{"compound": "TaNbVW(110) surface", "space_group": "No. 216", "system": "d_slab = 9.0 Å", "method": "r2SCAN", "surface energy [J/m²]": 2.7}
{"compound": "In5GaN6", "space_group": "No. 8", "method": "r2SCAN", "formation energy [eV per atom]": -0.2}
{"compound": "HNiOCl(010) surface", "space_group": "No. 160", "system": "d_slab = 9.7 Å", "method": "r2SCAN", "ionization energy [eV]": 6.8}
{"compound": "NbFeGe", "space_group": "No. 62", "method": "HSE12s", "calculated band gap [eV]": 0.0}
{"compound": "Li3AcBi2", "space_group": "No. 164", "method": "PBEsol", "bulk modulus [GPa]": 38}
{"compound": "La2ZnVO6", "space_group": "No. 148", "system": "neutral v_La center, supercell size: 30 atoms, reference: pure elements", "method": "r2SCAN", "formation energy [eV]": 7.2}
{"compound": "ordered Cd0.5Zn0.5O(100) surface", "space_group": "No. 33", "system": "d_slab = 14.7 Å", "method": "r2SCAN+rVV10", "ionization energy [eV]": 5.7}
{"compound": "SrCa2Zn2Si2(11-20) surface", "space_group": "No. 166", "system": "d_slab = 4.2 Å", "method": "r2SCAN", "mean distance to the nearest neighbour [Å]": 2.646, "distance between the film's outermost nuclei [Å]": 2.191, "shortest distance between two atoms [Å]": 2.347}
{"compound": "FeMo3B4", "space_group": "Pm", "method": "BEEF-vdW", "magnetic moment [μB per atom]": 0.2}
{"compound": "Cd2SnO4", "space_group": "Pbam", "system": "neutral Sn vacancy, 28-atom cell", "method": "HSE06", "remark": "doubtful", "calculated widest gap near the Fermi level [eV]": 0.710}
{"compound": "BaCoTaO5", "space_group": "No. 15", "system": "neutral V_Co center, calculated in a cell of 32 atoms", "method": "HSE06", "calculated widest gap near the Fermi level [eV]": 2.260, "calculated gap between filled and empty levels [eV]": 2.260, "net spin moment of the cell [μB]": 15, "largest spin moment on one atom [μB]": 3.209}
{"compound": "Ag3Sn", "space_group": "I4/mmm", "expt.": "Ag3Sn (ε, Pmmn): formation enthalpy = -16.7 kJ/mol (298 K, nominal composition Ag0.744Sn0.256, tin solution calorimetry)", "method": "PBEsol", "formation energy [eV per atom]": 0.0}
{"compound": "RuPdGa2(110) surface", "space_group": "No. 123", "system": "d_slab = 10.8 Å", "method": "r2SCAN", "work function [eV]": 4.8}
{"compound": "hexagonal NbB2", "system": "Ru_Nb center, Ru doping level: 12.5%", "method": "GAM", "remark": "doubtful", "density of states within about 0.4 eV of the Fermi level [states/eV per atom]": 0.348}
{"compound": "LaPtCu4", "space_group": "P-6m2", "system": "Ni substituting for Pt, 1 in 6", "method": "SevenNet-l3i5 (machine-learned potential)", "substitution energy [eV]": 1.0}
{"compound": "Hf2NiGeSi", "space_group": "C2/m", "system": "(010) surface, 3.9 Å film", "method": "HSE06", "work function [eV]": 4.4}